First-principles data

Task: estimate the PBEsol result for tetragonal VPd5Te2 (I4/mmm).
Answer: G 50 GPa and Young's modulus 123 GPa

Task: estimate the r2SCAN result for HfTi2N4 (C2/m).
Answer: E_f -1.7 eV/atom

Q: What does r2SCAN give for orthorhombic Sr3ScInSb4 (Pnnm)?
A: The average volume per atom is 34 Å3/atom.

Q: What does G0W0 from HSE06 with spin-orbit coupling give for hexagonal Bi2Ge2Te5 (P-3m1) (start: HSE06)?
A: The G₀W₀ margin of the topological class is 0.03 eV and the E_inv (G0W0, negative for inverted bands) is -0.03 eV.

Q: What does r2SCAN give for monoclinic TaNbSi2N6 (P21/c)?
A: The E_f is -1.1 eV/atom.

Task: estimate the r2SCAN result for Mn3Pt2Se8 (C2/m).
Answer: maximum on-site magnetic moment 4.32 μB, magnetization 0.51 T, magnitude of the spin polarization at the Fermi level 77 % and E(lowest non-FM order) − E(FM) 9 meV per magnetic atom

Q: What does HSE06 give for Mo9O26Cl2 (Cm)?
A: The calculated Eg is 2.6 eV.

Q: What does HSE06, with r2SCAN's spin-orbit correction give for tetragonal SrAg2O2 (I41/amd) (light: 405, lifetime: 1, gap: HSE06, bands: semilocal)?
A: The calculated cell absorber Eg is 2.66 eV.

Task: estimate the r2SCAN result for orthorhombic Ti3Nb2Mn5 (Amm2) (remark: the magnetic order is undecided).
Answer: maximum on-site magnetic moment 2.88 μB, magnetization 0.20 T and magnitude of the spin polarization at the Fermi level 10 %

Task: estimate the r2SCAN+rVV10 result for ZrWSe4 (P312).
Answer: average volume per atom 23 Å3/atom

Task: estimate the r2SCAN result for hexagonal Hf2Zr2Mo3Mn5 (P-6m2).
Answer: average volume per atom 17 Å3/atom

Task: estimate the r2SCAN+U result for trigonal MnFe6In3GaTiO18 (P312).
Answer: G 68 GPa and Young's modulus 181 GPa

Q: What does r2SCAN give for monoclinic Ba3YInSb4 (P21/c) (no spin)?
A: The crystallographic density Dx is 5.21 g/cm^3 and the cohesive energy is 3.64 eV/atom.

Q: What does r2SCAN give for tetragonal Cr2Ge (I4/mmm)?
A: The average volume per atom is 15 Å3/atom.

Task: estimate the r2SCAN+rVV10 result for hexagonal PtHf2S5 (P63/mmc).
Answer: crystallographic density Dx 6.35 g/cm^3, energy above the lowest-energy combination of other phases 249 meV/atom, cohesive energy 5.59 eV/atom and Fermi-level density of states 0.25 per eV per atom

Q: What does r2SCAN give for LaZn2 (Imma)?
A: The K0 is 50 GPa.